Computed values

Ho2CrO5 (C2/c) | r2SCAN+U | bulk modulus B 86 GPa
LiRuO3 (R-3) | r²SCAN | bulk modulus B 84 GPa
Co-Ga-Al compound CoGa2Al6 (P-62m, #189) | r²SCAN | bulk modulus B 87 GPa
NH4Mo2F13 (P1) | r2SCAN+rVV10 | bulk modulus B 17 GPa
AuTh5SiAs3 (Imm2, #44) | r2SCAN+rVV10 | bulk modulus B 102 GPa
Ca9SiSb2N2 (P-3m1, #164) | r²SCAN | bulk modulus B 49 GPa
barium gadolinium palladium oxide (BaGd2PdO5) (P4/mbm, #127) | r²SCAN | bulk modulus B 141 GPa
CrBO3 (R-3c, #167) | r2SCAN+U | bulk modulus B 214 GPa
indium molybdenum oxide (In3MoO6) (Ia-3, #206) | r2SCAN+U | bulk modulus B 178 GPa
antifluorite Sr2Si | r²SCAN | bulk modulus B 31 GPa
Al3B7O12N2 (P3m1) | r²SCAN | bulk modulus B 256 GPa
Be2Mn2Ba2As2Te3 (I-4m2, #119) | r2SCAN+rVV10 | bulk modulus B 51 GPa
cobalt nickel silicide (Co3NiSi8) (Pm-3m, #221) | r²SCAN | bulk modulus B 195 GPa
MgGeP2 (Pna21, #33) | r²SCAN | bulk modulus B 71 GPa
nickel cobalt selenide (NiCoSe4) (P21/c, #14) | r²SCAN | bulk modulus B 84 GPa
VNbSiO5 (C2/c, #15) | r2SCAN+U | bulk modulus B 177 GPa
ytterbium cobalt bismuth nitride (Yb8CoBi3N3) (P4/mmm, #123) | r2SCAN+rVV10 | bulk modulus B 73 GPa
Sc2Mn2Lu2Tl3NaS10 (P3m1, #156) | r²SCAN | bulk modulus B 55 GPa
Co-Ti-In compound Co2TiIn (P4/mmm, #123) | r²SCAN | bulk modulus B 138 GPa
Co2Fe6VO8(PO4)3 (C2) | r2SCAN+U | bulk modulus B 145 GPa
nickel rhodium sulfide (NiRh7S12) (P1, #1) | r²SCAN | bulk modulus B 152 GPa
Sc2WN4 (Fd-3m) | r²SCAN | bulk modulus B 214 GPa
Y5ScFe12Os6B12 (R-3m) | r²SCAN | bulk modulus B 191 GPa
magnesium nickel phosphide (MgNi3P2) (Amm2, #38) | r²SCAN | bulk modulus B 146 GPa